First-principles data

r²SCAN predicts that an In atom (bonded to 5 O; 3.99 Å from the defect) at interstitial H (charge +1; as a hydroxyl; nearest metals Zn at 2.5 Å, In at 2.6 Å, In at 2.7 Å, In at 2.9 Å and In at 3.2 Å) in non-crystalline In–Ga–Zn oxide with [In]:[Ga]:[Zn] = 2:1:1 (remark: not checked against measurements; a learned potential made the glass; without the cell's charged background, about 0.2 eV higher per unit of positive charge; with the core hole its sign may differ) has an initial-state In 1s core-level binding energy shift relative to the In average in the defect-free film of 0.11 eV and an In 1s binding energy shift in the initial-state approximation, relative to the same atom without the defect of 0.01 eV. r²SCAN+rVV10 predicts that the etch step (*N)SiF3 + *Si-F → *N-*Si + SiF4(g), where the two that stay were already bonded before the step (SiF4 leaving, with a neighbour's F; once the site has reacted with 2 HF) on β-Si3N4(0001) with 6.0 F and 6.0 NH per nm² (1.50 nm² cell) (remark: this method missed its lab check on desorption; the product is barely a minimum) has an E_des(product) of 0.46 eV. ωB97M-V//ωB97X-D3(BJ) gives the gas-phase reaction SiCl3(CH2CH2CH3) + Si(OH)3(Si(OH)3) → Si(OH)3(SiCl2(CH2CH2CH3)) + SiCl(OH)3 (second reactant: a molecular model of an oxygen vacancy, which is an Si-Si bond; surface modeled: silica) (remark: another of the model's groups binds in the highest saddle, which may lie too low) an Eckart transmission coefficient for the highest-energy transition state at 100 °C of 1, an Eckart transmission coefficient for the highest-energy transition state at 200 °C of 1, an Eckart transmission coefficient for the highest-energy transition state at 300 °C of 1 and an Eckart transmission coefficient for the highest-energy transition state at 400 °C of 1. PBEsol on r²SCAN+rVV10 geometries gives a freestanding (112)-oriented tetragonal Hf0.5Zr0.5O2 (P42/nmc) thin film with a thickness of 8 cation layers (3.6 x 3.6 x 5.2 Å reference cell for hkl, interleaved Hf and Zr planes, top and bottom surfaces each with 3 HCl adsorbed per 37 Å² cell) (remark: not checked against measurements; it may have no barrier to the lower form; sensitive to the arrangement of H; only metastable) an abs(E_vac(top face) − E_vac(bottom face)) of 0.02 eV. r²SCAN predicts that an O atom (bonded to 2 Ga and 1 Zn at 1.87 to 1.99 Å) in low-density a-InGaZnO4 model with ρ = 4.75 g·cm⁻³ (quenched sample no. 7, free of defects) (remark: such values missed their lab check; a learned potential made the glass) has a ¹⁷O NMR quadrupolar coupling parameter C_Q of 4.76 MHz and an asymmetry parameter η of the electric field gradient tensor of 0.15. r²SCAN gives a Zn atom (bonded to 4 O; 3.90 Å from the defect) at an O vacancy (charge 0; the missing O was bonded to 3 In and 1 Zn; nearest metals In at 1.8 Å, Zn at 1.8 Å, In at 2.5 Å, In at 3.1 Å and Zn at 3.6 Å) in non-crystalline In–Ga–Zn oxide with [In]:[Ga]:[Zn] = 4:2:3 (remark: not checked against measurements; a learned potential made the glass; with the core hole its sign may differ) an initial-state Zn 1s core-level binding energy shift relative to the Zn average in the defect-free film of 0.20 eV and a Zn 1s binding energy shift in the initial-state approximation, relative to the same atom without the defect of 0.08 eV. LAK on r²SCAN geometries gives SiC (polytype 3C, space group F-43m, dopant Bi, C-site dopant occupancy 6.25%, concentration 3.0×10²¹ cm⁻³) (periodically repeated neutral dopants, lattice constants fixed at the undoped r2SCAN values, no SOC) (remark: not checked against measurements) a host-core-aligned shift of the conduction band minimum (CBM) with doping of -0.352 eV, a conduction-band-edge spectral weight after doping of 93 % and a percentage contribution of bismuth to the conduction band minimum (CBM) of 5.9 %. PBEsol predicts that the band of the symmetric C-H stretch of CH3 bonded to C (one mode per cell) at the reacting site after the step OH* + EtSH → SEt* + H2O on hydroxylated (-111) surface of monoclinic HfO2 with 2.3 terminal OH/nm² and 2.3 bridging OH/nm² (cell area 1.3 nm²) (remark: not checked against measurements; the product may have lower forms) has an integrated IR absorption intensity per cell, polarised along the surface normal of 0.7 km/mol. r²SCAN gives an In atom (neighbours O at 2.11, 2.13, 2.14, 2.22 and 2.27 Å; H at 1.98 Å; nearest metal Zn at 3.15 Å; 1.98 Å from the defect) at interstitial H (charge 0; as H on metal; nearest metals Zn at 1.7 Å, In at 2.0 Å, Zn at 2.7 Å, In at 2.8 Å and Zn at 3.2 Å) in non-crystalline In–Ga–Zn oxide with [In]:[Ga]:[Zn] = 1:1:4 (remark: a learned potential made the glass; the structure isn't a minimum in HSE06; this form is never the stable one in HSE06) an integrated s spin density within the atom's PAW sphere of -0.008 electrons, a p component of the local spin magnetization in the PAW sphere of -0.002 electrons and a l = 2 spin population in the atom's PAW augmentation sphere of 0.013 electrons. RPBE//r²SCAN+rVV10 gives the reaction O(g) → O(surface) on initially bare Pt(111), after adsorbing 5.0 O per nm² (0.80 nm² cell) (remark: r2SCAN+rVV10 missed its lab check; r2SCAN+rVV10's magnetism here may be an artefact) an integral reaction energy at this coverage, averaged from zero coverage of -3.52 eV. r²SCAN-D4//PBE0-D3(BJ) predicts that the gas-phase reaction AlI3 + HF → AlFI2 + HI (remark: not checked against measurements; the saddle lies below the separated products; the reactants first form a complex; the barrier from the reactants' complex may be much higher) has a ΔH‡ (298 K), one step, relative to separated reactants of -45.3 kJ/mol. DD-RSH-CAM gives Cu on Ga's site in CuAu-ordered GaAlAs2 [P-4m2] (an ordered alloy) (remark: may be too deep; this method missed its lab check on levels) a ZPL position for hole capture by a center of charge -2 of 1.10 eV, a relaxation energy for hole capture in charge state -2 of 0.16 eV, an average phonon energy ⟨ħω⟩ for hole trapping at a defect of charge -2 of 28 meV, a lower bound on the Huang–Rhys factor S for hole capture in charge state -2 of 5.4, a ΔE_b (classical, nonradiative hole capture, q = -2) of 1.45 eV and a free-to-bound emission peak (radiative hole capture, initial q = -2) of 0.95 eV. r²SCAN+rVV10 gives H2 on AlN(0001) with 75% of top Al sites capped by NH2 and 25% by NH3 (molecular adsorption, coverage 1.00 nm⁻²) (remark: not checked against measurements; the slab has an unscreened polarization field) an E_ads (negative for stable adsorption) of -0.06 eV. PBEsol ΔSCF on r²SCAN+rVV10 geometries predicts that a C atom (in C5H6F3O2; bonded to 3 H and C) of reacted trifluoroacetylacetone (enol) (turned into C5H6F3O2 (with H from the slab, on Si)) on Si(100)-(2×1), with one H on each dimer atom (coverage 0.85 per nm²) (remark: not checked against measurements; other products may be lower) has a core-level C 1s binding-energy shift (relative to C bonded to 3 H and C in gaseous Htfac) of -1.77 eV. binary-encounter-Bethe (BEB) theory on Hartree-Fock orbitals with an ωB97M-V threshold predicts that gaseous C(OH)2 (name: dihydroxocarbon) (remark: not checked against measurements) has a total electron impact ionisation cross-section at 70 eV of 5.04 Å², a total electron impact ionisation cross-section at 100 eV of 5.18 Å², a total electron impact ionisation cross-section at 200 eV of 4.44 Å², a total electron impact ionisation cross-section at 500 eV of 2.78 Å² and a total electron impact ionisation cross-section at 1000 eV of 1.73 Å². rev-vdW-DF2 gives tricarbonyl(1,3-cyclohexadiene)ruthenium adsorbed on Mo(110), with half a layer of O in threefold hollows (2×1) (molecular adsorption, coverage 0.89 nm⁻²) (remark: not checked against measurements; at best metastable, as a reacted form is lower in r2SCAN+rVV10) an E_ads (negative for stable adsorption) of -1.43 eV. r²SCAN predicts that an In atom (neighbours O at 2.06, 2.11, 2.27, 2.30 and 2.54 Å; H at 2.04 Å; nearest metal Ga at 3.21 Å; 1.82 Å from the defect) at an O vacancy holding one H (charge +1; as H on metal; the missing O was bonded to 2 In, 1 Ga and 1 Zn; nearest metals In at 1.8 Å, Zn at 2.2 Å, Ga at 2.2 Å, In at 2.5 Å and Zn at 3.4 Å) in amorphous In-Ga-Zn oxide (In:Ga:Zn = 1:3:6) (remark: not checked against measurements; a learned potential made the glass; includes a lasting rearrangement of the glass; without the cell's charged background, about 0.2 eV higher per unit of positive charge; with the core hole its sign may differ) has an initial-state In 1s core-level binding energy shift relative to the In average in the defect-free film of 0.52 eV and an In 1s binding energy shift in the initial-state approximation, relative to the same atom without the defect of 0.07 eV. HSE06 ΔSCF on r²SCAN+rVV10 geometries gives a surface Y atom (bonded to 3 O and 4 F; 1.2 Å below the surface's top heavy atom; one of 5 alike) of fluorinated bixbyite Y2O3(111) slab with 9.3 F atoms per nm² of surface (remark: its lab check passed, but had no case like this; one of several forms of this termination; less sure for a transition metal in a compound) an Y 3d5/2 binding energy shift relative to the substrate peak of 1.60 eV. HSE06 ΔSCF on r²SCAN geometries gives the nitrogen self-interstitial (N_i) in boron nitride [F-43m] (charge -1, atom: B with 4 N at 1.39 to 1.63 Å, 1.4 Å from the defect) (remark: such values missed their lab check, which had only other elements) a B 1s binding energy shift with respect to the pristine bulk of -1.75 eV. LDA on r²SCAN+rVV10 geometries predicts that a freestanding (110)-oriented tetragonal ZrO2 (P42/nmc) thin film with a thickness of 6 cation layers (Miller indices referred to a 3.6 × 3.6 × 5.2 Å cell, under -1.5% biaxial strain, clean surfaces) (remark: not checked against measurements) has a bulk energy change from the unstrained monoclinic (P21/c) phase to the parent crystal at the slab's strain of 40.0 meV per cation. HSE06 ΔSCF on r²SCAN geometries gives a nitrogen–hydrogen defect pair (N_i–H_i) in α-gallium nitride (charge 0, atom: N with 1 H at 1.03 Å, 1 N at 1.44 Å and 2 Ga at 1.91 Å, part of the defect) (remark: such values missed their lab check) a N 1s binding energy shift with respect to the pristine bulk of 1.63 eV. r²SCAN+rVV10 gives HI adsorbed on bare NiSi(010), in the setting Pnma, whose b is the shortest axis (coverage 0.89 per nm², reacted: split into I (on Si) and H (on Si), 1 I-H bond opened) (remark: not checked against measurements; the thin slab distorts; other products may be lower) a reactive adsorption energy relative to the gas-phase molecule (negative = exothermic) of -2.33 eV. r²SCAN ΔSCF on r²SCAN+rVV10 geometries predicts that an N atom (in H2HfI2N; bonded to 2 H and Hf; accepting an H bond from O) of the adsorbed product of the step O-HfI3* + NH3 → O-HfI2(NH2)* + HI (earlier: HfI4 binds at O-H and loses I as HI) on α-cristobalite SiO2(101) with 4.9 Q³ silanols/nm² (surface coverage 0.61 nm⁻²) (remark: not checked against measurements; the product may have lower forms) has a ΔBE(N 1s) vs. gas-phase NH3 (reference N bonded to 3 H) of -1.68 eV, an initial-state term of ΔE_B(N 1s) relative to N attached to 3 H in NH3 gas of 0.71 eV and a final-state term of ΔBE(N 1s) vs. gas-phase NH3 (reference N bonded to 3 H) of -2.39 eV. RPBE//rev-vdW-DF2 gives SiBrI2 adsorbed on Si-terminated C54-TiSi2(111) (remark: the same calculation in rev-vdW-DF2 missed its lab check) a formation energy ΔE_f with respect to gaseous HBr, SiH4, HI and H2 of -2.10 eV.